Calculated properties

compound & system & functional & remark & result \\
\hline
adsorbate-free Ta(110) & surface Ta atom (bonded to 10 Ta, and to W and 2 Cl of the adsorbate; level with the adsorbate-free surface's top heavy atom; one of 4 alike) beside the adsorbed product of the step WCl5 → WCl4* + Cl*, coverage 0.81 × 10¹⁴ cm⁻² & r2SCAN on r2SCAN+rVV10 geometries & the product may have lower forms & Bader atomic charge q(Ta) in the electronic ground state 0.30 e; Bader atomic charge q(Ta) in the core-hole final state, hole charge counted -0.42 e; initial-state Ta 4f7/2 CLS range over like atoms (max − min) 0.44 eV \\
bare θ-TaN(0001), ending in Ta & surface Ta atom (bonded to H and 3 N, and to O of the adsorbate; level with the adsorbate-free surface's top heavy atom; one of 2 alike) beside reacted MeOH (split into CH3O (on Ta) and H (on Ta)), coverage 1.12 per nm² & r2SCAN on r2SCAN+rVV10 geometries & the surface is metastable, as it has a lower form; other products may be lower & Bader atomic charge q(Ta) in the electronic ground state 1.12 e; Bader atomic charge q(Ta) in the core-hole final state, hole charge counted 0.55 e \\